Calculated properties

r2SCAN-D4/SMD//B3LYP-D4 run on Si–N bond rupture in the Si(NHSiH3)(OSiH3)(OH)-NHSiH3 cluster model of silicon oxynitride on reaction with H2O in aqueous medium, associative pathway in pure water, 3 extra explicit H2O (remark: this method missed its lab check; in ωB97M-V/SMD it lies below a neighboring minimum, so is no barrier from that side) finished: Gibbs energy of the first transition state relative to the separated reactants (Si-O forms and 2 H transfers, 25 °C) = 67.6 kJ/mol, Gibbs energy of the second transition state relative to the separated reactants (H transfer, 25 °C) = 67.0 kJ/mol, Gibbs energy of the third transition state relative to the separated reactants (Si-N breaks, 25 °C) = 20.4 kJ/mol
LC-ωPBE-D3(BJ)/SMD//B3LYP-D4 run on aqueous cleavage of the Si-O bond of Si(OH)2-O in the ring Si(OH)2O(Si(OH)2O)3 (a cluster model of SiO2) by acid hydrolysis with H3O⁺, with 3 extra explicit water molecules and 1 M etchant, via an associative route (remark: this method missed its lab check; in ωB97M-V/SMD it lies below a neighboring minimum, so is no barrier from that side; probably too high, as the hydronium must stay beside the bond) finished: Gibbs energy of the first transition state relative to the separated reactants (Si-O forms, 25 °C) = 69.6 kJ/mol, Gibbs energy of the second transition state relative to the separated reactants (H transfer, 25 °C) = 79.0 kJ/mol
ωB97M-V/SMD//B3LYP-D4 run on reaction of the OH⁻ anion with Ga(OH)2(H2O)–AsH2 (model compound for GaAs) that cleaves the Ga–As linkage in water, 1 M etchant, +4 explicit H2O, hydrolytic cleavage (remark: this method missed its lab check; no saddle was found, so a constrained structure stands in for it; includes the metal's uptake of water; the metal may hold too few waters) finished: Gibbs energy of the first transition state relative to the separated reactants (Ga-O forms and Ga-As breaks, 25 °C) = 32.1 kJ/mol
r2SCAN-D4/SMD//B3LYP-D4 run on wet-chemical oxidation of the Ge–Ge bond in the germanium model Ge(GeH3)2F-GeH3 with aqueous H2O2 as the oxidant, 3 additional explicit water molecules, 1 M etchant, stepwise oxidation (remark: this method missed its lab check; in ωB97M-V/SMD it lies below a neighboring minimum, so is no barrier from that side) finished: Gibbs energy of the first transition state relative to the separated reactants (Ge-O forms and 2 H transfers, 25 °C) = 58.0 kJ/mol